First-principles data

r²SCAN predicts that yttrium diselenide (YSe2) (space group P21/c, #14) has an average volume per atom of 23.3 Å³ per atom. r²SCAN gives LaAuH (space group P4/nmm, #129) an average volume per atom of 19.4 Å³ per atom.